Computed values

formula  symmetry  system  functional  static dielectric constant
Al₃BN₄  P4̄3m  under 3 GPa  PBEsol  10